## amorphous Si2N2O surface with 1.7 NH2/nm², 3.4 OH/nm² and 3.4 NH/nm², etch step (*NH)2(*O)SiF + H2O(g) → (*NH)(*O)SiF(OH) + *NH2 (H2O breaking the Si-N back bond), site: Si, initial bonds (Å): F 1.59, O 1.64, N 1.69, N 1.71, bond broken: 1.71 Å, cell area: 1.18 nm²
r²SCAN+rVV10 results
remark: its edge-sharing tetrahedra may be unusually reactive; one patch of a glass that a learned potential made; one site of one small amorphous model; the surface is metastable, as it has a lower form
bond length d_Si–O in the product for the bond formed in the reaction: 1.62 angstrom
bond length d_N–H in the product for the bond formed in the reaction: 1.01 angstrom

## amorphous indium gallium zinc oxide with an atomic ratio of In:Ga:Zn = 5:1:6, Zn atom (bonded to 3 O and 1 H; to 4 O without the defect; 1.72 Å from the defect) at an O vacancy holding two H (charge 0; as two H on metals; the missing O was bonded to 1 In, 1 Ga and 1 Zn; nearest metals Zn at 1.9 Å, Ga at 1.9 Å, In at 2.3 Å, Zn at 3.4 Å and Zn at 3.5 Å)
DFT-r2SCAN results
remark: not checked against measurements; a learned potential made the glass; with the core hole its sign may differ
Zn 1s binding energy shift in the initial-state approximation, relative to the Zn mean in the pristine film: 0.61 eV
defect-induced initial-state shift in the Zn 1s binding energy of the same atom: 0.65 eV

## wurtzite-type AlN with scandium substituted on 16.7% of the cation sites, unstressed, disorder represented by a single Al40Sc8N48 quasirandom cell
DFT-PBEsol results
unit-cell dimension a: 3.187 angstrom
unit-cell edge c: 4.997 angstrom

## amorphous indium gallium zinc oxide with an atomic ratio of In:Ga:Zn = 2:3:1, O atom (bonded to 3 Ga and 1 Zn; 3.50 Å from the defect) at an O vacancy (charge 0; the missing O was bonded to 1 In and 2 Ga; nearest metals Ga at 1.5 Å, Ga at 1.5 Å, In at 2.3 Å, Ga at 2.7 Å and Ga at 3.5 Å)
HSE06 on r²SCAN geometries results
remark: such values missed their lab check; a learned potential made the glass
¹⁷O C_Q: 2.66 MHz

## unsaturated bond on a Si atom bonded to three C atoms, close to the interface of SiO2 on the polar faces of 4H-SiC, model 3, Si-face (0001) 4H-SiC under study at interface 1 with SiO2, defect depth 0.7 Å in the 4H-SiC
DFT-HSE06 results
remark: one site in one model; this method missed its lab check
A_iso(29Si) of the atom with the highest spin population, q = 0: -584.0 MHz

## compacted SiO2 glass, one Ne atom, at the top of the barrier for crossing a ring of 8 Si and 8 O at one periodic cell's bottleneck, centred 1.85 Å from the nearest atom of the undisturbed structure, closest gas–glass contact Ne–O 2.28 Å
r²SCAN+rVV10 results
remark: the glass is a bond-switching model
guest harm. vib. freq. (highest, glass fixed): 340 cm^-1
2nd largest harmonic wavenumber of the guest species with the host immobilized: 200 cm^-1

## atomic Cl adsorbed on hydroxylated monoclinic ZrO2(-111), with 4.5 bridging OH per nm², coverage 0.75 per nm²
r²SCAN+rVV10 results
shortest adsorbate–surface Cl–Zr distance: 2.61 angstrom
shortest O-H···Cl hydrogen bond length, from surface H to acceptor Cl: 2.26 angstrom

## bare Cu(111), reaction Ru(EtCp)2 → Ru(EtCp)* + EtCp* (Ru(EtCp)2 = bis(ethylcyclopentadienyl)ruthenium) at a full inhibitor layer of benzenethiol (bound by PhSH → C6H5S* + ½ H2; 5.4 per nm²), 1.48 nm² cell
r²SCAN+rVV10 results
remark: not checked against measurements; a surface atom is drawn up, over an unknown barrier; from a constrained structure, not a true saddle
TS energy relative to separated reactants: 3.54 eV
reaction barrier from the adsorbed state: 4.15 eV
transition-state destabilization by the inhibitor (positive if raised), inhibited minus uninhibited surface at their respective best sites: 3.67 eV

## bare RuO2(110), H2 adsorbed, 1.18 nm² cell, gas at 10 Pa
transition-state theory on optB88-vdW//r²SCAN+rVV10 results
remark: not checked against measurements; its electronic state is in doubt; r2SCAN+rVV10's magnetism here may be an artefact
log10(equilibrium coverage) of the molecularly adsorbed species at 250 °C, as a fraction of sites and with reactions neglected: -6.3

## Mo(CH3C(CH2)(CH3)N)((CH3)3CN)(N(CH3)2)2 adsorbed on Mo(321)
rev-vdW-DF2 results
remark: some starts fell apart, so it may be short-lived
minimum Mo(ads)-Mo(surf) bond distance: 2.81 angstrom
shortest C-Mo distance (adsorbate C, surface Mo): 2.37 angstrom
shortest N-Mo distance (adsorbate N, surface Mo): 1.95 angstrom
shortest H-Mo distance (adsorbate H, surface Mo): 2.16 angstrom
r_max(C–C), adsorbate-internal bonds: 1.56 angstrom
maximum Mo-N bond length within the adsorbate: 2.27 angstrom

## gaseous RhF4⁻, triplet, anion of: rhodium tetrafluoride
PBE0-D3(BJ)//ωB97X-D3(BJ) results
remark: the singlet is spin-contaminated, so the true gap is probably about twice this
Eel(S = 0) − Eel(S = 1): 0.42 eV

## hydroxylated monoclinic HfO2 (-111) facet with 2.3 terminal OH and 2.3 μ-OH groups per nm², surface Hf atom (bonded to 6 O, and to Co of the adsorbate; 1.6 Å below the adsorbate-free surface's top heavy atom) beside intact adsorbed CoCp(CO)2, coverage = 0.76/nm2
r²SCAN ΔSCF on r²SCAN+rVV10 geometries results
remark: its lab check passed, but had no case like this; a bond of the surface opens; less sure for a transition metal in a compound
Hf 4f7/2 initial-state shift vs. the substrate line: 0.25 eV

## Hf0.5Zr0.5O2/SiO2 on Si(001), model's 13 Si atoms bonded to four O in the amorphous SiO2 on the channel's upper face in a stack
PBEsol on HSE06 geometries results
remark: atoms' shifts narrowly missed their lab check; one small model of the interface; the frozen core made Si's shifts 12% too large in test molecules; includes this model's interface dipole
mean initial-state Si 2p BE shift vs. the mean line inside the Si: 1.39 eV
minimum initial-state ΔBE(Si 2p) vs. mean line in the Si interior: 0.96 eV
Si 2p ΔBE_max (initial state, vs. Si-interior mean): 1.81 eV

## gaseous OsO2F⁻, singlet, anion of: fluorodioxoosmium
ωB97X-D3(BJ) results
Hirshfeld charge q(Os): 0.17 e
Hirshfeld charge per O atom: -0.41 e
Hirshfeld charge q(F): -0.34 e

## OH-terminated wurtzite ZnO(0001) with a bridging hydroxyl density of 5.6 nm⁻², reaction BuSH → SBu* + H* (by S-H scission; BuSH = butanethiol), 1.08 nm² periodic slab model
r²SCAN+rVV10 results
remark: other bonds change too; the polar slab has an unscreened field
r(H–O) for the bond formed, product structure: 0.99 angstrom
r(S–Zn) for the bond formed, product structure: 2.29 angstrom

## OH/NH-covered β-Si3N4(0001), with 6.0 OH nm⁻² and 6.0 NH nm⁻², (ethylcyclopentadienyl)(pyrrolyl)ruthenium adsorbed, 1.50 nm² periodic slab model
r²SCAN+rVV10 results
remark: not checked against measurements; the slab has a lower form
adsorption energy for molecular (undissociated) adsorption, negative if favourable: -1.06 eV